Calculated properties

Within DLPNO-CCSD(T)/CBS//B3LYP-D4 plus ωB97M-V/SMD solvation, the aqueous reaction of water with the SiO2 model cluster Si(OSiH3)F2-OSiH3 that breaks the Si–O bond (in neat water with 2 additional explicit waters, associative route) (remark: this method missed its lab check; the change with temperature is unreliable) is found to have a decadic logarithm of the Eyring–Polanyi rate per bond in s⁻¹ at 80 °C in neat water of 0.6 and a decadic logarithm of the Eyring–Polanyi rate per bond in s⁻¹ at 160 °C in neat water of 1.0.

P_C at the perfect screw dislocation in cubic SiC (silicon carbide) in F-43m, no. 216 (Burgers vector 1/2⟨110⟩, line along ⟨110⟩, core structure: glide set, reconstructed with a double period, one defect per 12.3 Å of line) was studied in r2SCAN (remark: this method missed its lab check in Si), where its defect–dislocation binding energy at E_F = E_V + 0.28 eV, positive for attraction equals 1.43 eV and its defect–dislocation binding energy at E_F = E_V + 1.72 eV, positive for attraction equals 1.43 eV.

interstitial H in loosely packed, low-density amorphous InGaZnO4 (5.53 g/cm³) (N = 168 atoms, sample 2) was studied in HSE06 (relaxed in HSE06) + transition-state theory with r2SCAN prefactors (remark: a learned potential made the glass; the activation energy is too high, to judge by measurements), where its E_a of defect diffusion in charge state +1, 100–400 °C equals 1.20 eV and its base-10 logarithm of the diffusivity prefactor D_0 in cm²/s in the +1 charge state, 100–400 °C equals -2.1.

The band of the antisymmetric Ru-C stretch of CH bonded to two C and Ru (mixed with the skeletal bend at CH bonded to two C and Ru; one mode per cell) at the reacting site before the step O-Ru(C5H5)* + HCOOH → O-Ru(O2CH)* + CpH (earlier: RuCp2 binds at O-H and loses Cp as CpH) on SiO2(101) (α-cristobalite, 4.9 single silanols/nm²) (simulation cell of 1.6 nm²) was studied in rev-vdW-DF2 (remark: not checked against measurements), where its IR band intensity per simulation cell (electric field along the surface normal) equals 1.8 km/mol.

The etch step (*Ge)2(*SiH)Ge• + HBr(g) → (*Ge)2(*SiH)GeBr + H(g) (the dangling bond taking Br from HBr) on Si0.5Ge0.5(100)-(2×1), with one H on each dimer atom (1.22 nm² cell) was studied in HSE06-D3(BJ)//r2SCAN+rVV10 (remark: its k-points omit Γ, so the gap may be too wide; one random arrangement of the alloy), where its theoretical HOMO–LUMO gap of the thin slab before the step, including surface states equals 1.24 eV, its energy of the highest occupied state of the initial slab, referenced to vacuum equals -5.15 eV, its E_LUMO − E_vac of the slab before reaction equals -3.92 eV, its theoretical thin-slab band gap including surface states after the reaction step and removal of any gaseous product equals 2.05 eV, its E_HOMO of the reacted slab (E_vac = 0, any gas product removed) equals -5.59 eV and its E_LUMO − E_vac of the slab (after the step, any gaseous product desorbed) equals -3.54 eV.

The reaction O-WF5* + H2O → O-WF4(OH)* + HF (co-reactant's ligand exchange; following O-H* + WF6 → O-WF5* + HF; the grafted W is bonded to one O of the surface) on hydroxylated Al2O3(0001) of the α phase, with 15.3 bridging OH groups per nm² (simulation cell of area 1.37 nm²) was studied in transition-state theory on r2SCAN+rVV10 (remark: this method missed its lab check on barriers), where its log_10 r for barrier crossing from the gas phase (r in s⁻¹ per unoccupied site, p = 1 Torr, T = 100 °C) equals -1.9, its log_10 r for barrier crossing from the gas phase (r in s⁻¹ per unoccupied site, p = 1 Torr, T = 200 °C) equals -1.3, its log_10 r for barrier crossing from the gas phase (r in s⁻¹ per unoccupied site, p = 1 Torr, T = 300 °C) equals -1.0, its log_10 r for barrier crossing from the gas phase (r in s⁻¹ per unoccupied site, p = 1 Torr, T = 400 °C) equals -0.7, its log10(k/s⁻¹) from the adsorbed state at 100 °C equals -0.6 and its log10(k/s⁻¹) from the adsorbed state at 200 °C equals 1.8.

Within RPBE//rev-vdW-DF2, SiH(CH3)3(a) → Si(CH3)3(a) + H(a) on Ru(0001) precovered with 1.3 hexafluoroacetylacetonato ligands/nm² (1.59 nm² cell, hfac: hexafluoroacetylacetonate) (remark: no saddle was found on the path; the clean surface's value is doubtful; the clean surface's cell may differ in width; the top lies below the separated reactants or products) is found to have a shift in the gas-referenced energy maximum of the proposed path relative to the clean surface of -0.27 eV.

Within r2SCAN+rVV10 on rev-vdW-DF2 geometries, an ordered monolayer of the amine C4H11N (R-NH2 → RNH2*, R = butyl) on bare CoSi2(111), ending in a Si-Co-Si trilayer (5.47 molecules per nm², 2 per cell) (remark: not checked against measurements; not every molecule is bonded to the surface) is found to have a ΔE_rxn per molecule (vs uncoated surface + gas, negative if favourable) of -0.97 eV.

An F atom (bonded to Mo; F-Mo 1.85 Å) of intact adsorbed MoF6 on bare, unpassivated (10-10) GaN (adsorption density 1.01 nm⁻²) was studied in r2SCAN on r2SCAN+rVV10 geometries, where its Q_Bader of F (ground state) equals -0.54 e.

Within PBEsol on HSE06 geometries, the Li–S complex (Li_Al–S_N) in wurtzite aluminum nitride in P63mc, no. 186 (charge +2, spin 3/2, about C3v symmetry, nucleus: Al with 4 N at 1.87 to 1.89 Å, 1.89 Å from the atom with the most spin, mean of 6 alike) (remark: the ground state is unsure; the sign means little, as η is near 1) is found to have an aluminum-27 nuclear quadrupole coupling eQV_zz/h of -3.18 MHz.

Within RPBE//r2SCAN+rVV10, the ligand transfer F* + Sn(acac)2 → acac* + SnF(acac), which hands acac to a top Al atom (originally bonded to 5 F) on AlF3 in amorphous form (cell area 1.39 nm²) (remark: r2SCAN+rVV10 missed its lab check on barriers; a higher saddle may lie on the way; a lower path may exist; a more strongly bound state lies off this path; one site of one small amorphous model; the barrier may be largely the molecule's release from another site; the saddle may be that of another motion) is found to have an overall activation energy with desorption included, taken as the largest climb from any state to a later one of 2.97 eV.

the interstitial H2 molecule in In2O3 (amorphous) (averaged over void-adjacent sites) was studied in DD-PBE0 + transition-state theory with r2SCAN prefactors (remark: a learned potential made the glass; not checked against measurements), where its log10 rate of the lowest-barrier H2 diffusion hop, in s⁻¹, charge state 0, T = 100 °C equals 2.9, its log10 rate of the lowest-barrier H2 diffusion hop, in s⁻¹, charge state 0, T = 250 °C equals 5.6 and its log10 rate of the lowest-barrier H2 diffusion hop, in s⁻¹, charge state 0, T = 400 °C equals 7.1.

Within r2SCAN, Mn dissolved in orthorhombic IrSi (iridium monosilicide) in Pnma, no. 62 (chemical potentials bounded by the elemental phases or spontaneous vacancy formation, competing compounds not considered) (remark: not checked against measurements) is found to have a Q_int (equilibrium, Ir-rich, from the most stable site) of 2.55 eV and a Q_int (equilibrium, Si-rich, from the most stable site) of 3.96 eV.

Within r2SCAN+rVV10, (001)-oriented polar orthorhombic Hf0.5Zr0.5O2 (space group Pca2_1) between short-circuited oxygen-terminated RuO2(100) electrodes (8 cation planes thick, ordered alloy, rutile RuO2 strained to fit the film, abrupt single-domain model, polarization counted from cubic fluorite, with 1/2 O removed and 1/2 N added for each outermost cation at its top interface, at the top electrode) (remark: this method missed its lab check; an electrode reconstructed; sensitive to spin; includes any change in the interface's bonding) is found to have a change in electron Schottky barrier height on polarization reversal (P away from minus toward the electrode) of 1.01 eV and an effective screening length λ of 0.133 angstrom.

Interstitial potassium atom at a 90° Shockley partial dislocation in cubic Si (silicon) in Fd-3m, no. 227 (Burgers vector 1/6⟨112⟩, line along ⟨110⟩, glide plane (111), core structure: glide set, with the single-period reconstruction, one defect per 15.4 Å of line) was studied in HSE06 on r2SCAN geometries (remark: not checked against measurements), where its most stable charge state at the dislocation core with the Fermi level at mid-gap equals 1 e, its thermodynamically stable defect charge state in bulk, midgap Fermi level equals 1 e and its +1/-1 charge-state transition energy in the bulk crystal, away from the dislocation, referenced to the bulk valence band edge equals 0.87 eV.

A Zn atom (bonded to 5 O; to 4 O without the defect; 3.09 Å from the defect) at an O vacancy with one H 2.8 Å away (charge -1; as H on metal; the missing O was bonded to 3 Ga; the metals nearest to the vacant site are Ga at 1.5 Å, Ga at 1.6 Å, Ga at 2.3 Å, Ga at 2.9 Å and Ga at 3.1 Å) in amorphous Ga-Zn oxide (Ga:Zn = 5:1) was studied in LAK on r2SCAN geometries (remark: such values missed their lab check; a learned potential made the glass; metals trap two of the electrons), where its QCC C_Q for Zn-67 equals 12.8 MHz.

Nb-substituted In2O3 (Ia-3, 1.56% of In atoms replaced, dopant density 4.8×10²⁰ cm⁻³) (uncharged dopants in a regular array, each next to 6 oxygen atoms, r2SCAN lattice as before doping, point symmetry 2 at the dopant, SOC ignored) was studied in LAK on r2SCAN geometries (remark: not checked against measurements), where its E_F − E_C (undoped host with the same number of electrons in jellium) equals 1.174 eV.

The reaction Si-O + NH3 → Si-NH2 + H-O of one molecule with one Si-O bond in amorphous Y2Si2O7 network (one reaction site chosen for a low transition state: 1.61 Å bond, attacked Si 4-fold coordinated by O, leaving O linked to 1 Si and 2 Y, making angles of 120° and 130° with the bond) was studied in r2SCAN+rVV10 (remark: this method missed its lab check on reaction energies; a learned potential made the glass; other bonds change too; the search is unsure in glasses with a metal; the attacked bond doesn't fully break), where its reaction free energy (25 °C, 1 bar of each gas) equals 0.93 eV, its reaction free energy (400 °C, 1 bar of each gas) equals 1.58 eV and its reaction free energy (900 °C, 1 bar of each gas) equals 2.40 eV.

WCl6* → WCl5* + Cl* on W-precovered, Si-terminated tetragonal WSi2(112) (18.5 W/nm²) (A = 1.24 nm²) was studied in harmonic transition-state theory on RPBE//rev-vdW-DF2 (remark: the layer is metastable; only an estimate, as no saddle converged), where its base-10 logarithm of the reactive sticking coefficient at 300 °C equals 0.0.

Within HSE06, the Si–Si complex (Si_Y–Si_Y) in cubic yttrium oxide (charge +1, spin 1/2, on the Y site with 6 O at a mean 2.28 Å and the Y site with 6 O at a mean 2.28 Å, about C1 symmetry, nucleus: Si with 4 O at 1.66 to 1.69 Å, part of the defect, 3.78 Å from the atom with the most spin) (remark: this charge is never the stable one) is found to have a site spin magnetisation (Voronoi-cell integration) of 0.005 electrons, a s-orbital spin population in the atom's PAW sphere of 0.002 electrons and a p-orbital spin population in the atom's PAW sphere of 0.002 electrons.

Within PBEsol on HSE06 geometries, the Si–W complex (Si_Hf–W_Hf) in m-hafnium oxide (charge 0, spin 1, about C1 symmetry, nucleus: W with 7 O at 2.03 to 2.36 Å, part of the defect and with the most spin) (remark: transition-metal guests' couplings missed their lab check; much of the isotropic part may be the PAW potential's error; the PAW potential made test molecules' isotropic parts too large; the orbital term is left out, and may be large; the isotropic part lacks core polarization) is found to have a ¹⁸³W Fermi contact coupling a_iso of -77.2 MHz.

Within r2SCAN+rVV10, the 180° polarization domain wall on the (010) plane of orthorhombic Hf0.875Zr0.125O2 (space group No. 29, Pca2_1) (opposite tetragonal pattern on the two sides, polar layers in registry, local Pbca structure, one random alloy configuration, 168-site supercell) (remark: not checked against measurements) is found to have a mean barrier for the wall to move one step, held flat, with oxygen staying in its cation tetrahedron of 637 mJ/m².

Within r2SCAN, the Ga–vacancy complex (Ga_Zn–Vac_O) in wurtzite zinc oxide in P63mc, no. 186 (net spin moment: 0 μB for charge +3, 1 μB for charge +2, metastable defect configuration for charge +3) (remark: one charge is never the lowest (negative U); the pair isn't bound at some charges; from an extrapolated curve; such values missed their lab check) is found to have a Franck–Condon shift d_FC in charge state +2, from the geometry of charge state +3 of 1.12 eV and a Huang–Rhys factor on the q = +2 potential energy surface, starting from the q = +3 structure of 55.

Within r2SCAN+rVV10, one He atom in amorphous GeSe2 network (at one supercell's bottleneck, with a closest He–Se contact of 2.82 Å and its centre 2.46 Å from the nearest atom of the empty host) (remark: a learned potential made the glass) is found to have a hop length of 5.2 angstrom, a maximum net displacement of a glass atom in the jump over the barrier of 0.2 angstrom, a single-hop migration barrier from the shallower site (coarser settings) of 0.13 eV and a saddle-point energy of that single hop relative to its lower-energy endpoint (lower-precision settings) of 0.20 eV.

an intermediate in the gas-phase protonolysis reaction Mo(CH2CHCH2)4 + HI → Mo(CH2CHCH2)3I + CH3CHCH2 (2S + 1 = 1, sole reacting bonds: old Mo-C, new H-C) was studied in ωB97X-D3(BJ), where its hydrogen–carbon distance for the bond that the reaction forms equals 1.14 angstrom and its Mayer bond order of the H–C bond formed in the reaction equals 0.76.

Within ωB97X-D3(BJ), the transition state of the gas-phase ligand exchange Ir(hfac)(CO)2 + SiH3N(CH3)2 → Ir(N(CH3)2)(CO)2 + SiH3OC(CF3)(CHC(CF3)(O)) (singlet path; hfac: hexafluoroacetylacetonate) is found to have a length of the developing silicon–oxygen bond of 1.97 angstrom and a Mayer bond order (MBO) of the Si–O bond being formed of 0.79.

the gas-phase ion-pair formation e⁻ + YH(NEtMe)2 → Y(NEtMe)2⁺ (rearranged) + H⁻ + e⁻ was studied in ωB97M-V//ωB97X-D3(BJ) (remark: not checked against measurements), where its reaction threshold energy from thermochemistry at 0 K equals 7.17 eV.

Within LAK on r2SCAN geometries, a Zn atom (bonded to 4 O at 1.95 to 1.99 Å) (the lower in coupling of 2 such) in a-GaZnO (Ga:Zn = 1:5) (quenched, defect-free, sample ID 7) (remark: such values missed their lab check; a learned potential made the glass) is found to have a QCC C_Q for Zn-67 of 13.4 MHz.

Within PBEsol, Ru substitution for Si at the Σ11 (113)[1-10] symmetric tilt GB in fluorite NiSi2 (solute coverage of one atom per 0.72 nm²) (remark: not checked against measurements) is found to have a solute segregation energy to the energetically preferred site from a substitutional site in bulk NiSi2 (negative if bound) of -0.72 eV.

the reaction Ir(EtCp)(CO)2* → Ir(CO)2* + (EtCp)* on Ir(111) precovered with 5.6 CO per nm² (A = 1.61 nm²) was studied in rev-vdW-DF2 (remark: this method missed its lab check on clean surfaces' barriers; it binds differently on the clean surface), where its E_TS(covered) − E_TS(clean), both relative to the gas phase equals 0.84 eV.

Within optB88-vdW//rev-vdW-DF2, the dissociation of adsorbed C2H5 into adsorbed CH3CH and H on the Hf/N-terminated HfN(100) surface (remark: the same calculation in rev-vdW-DF2 missed its lab check) is found to have a barrier height from the adsorbed reactant to the transition state of 1.41 eV.

A suspended (101)-oriented film, 1.19 nm in thickness, of tetragonal MoSi2 (molybdenum disilicide) in I4/mmm, no. 139 (atomic layers: 12, termination: Si on Mo (both surfaces), as-cut outer layer spacing: 0.99 Å, adsorbate: H (ordered, top surface), coverage: 7.4 atoms/nm²) was studied in RPBE on rescaled r2SCAN geometries, where its electronic density of states D(E_F) per atom of the conducting material equals 0.366 states/(eV atom).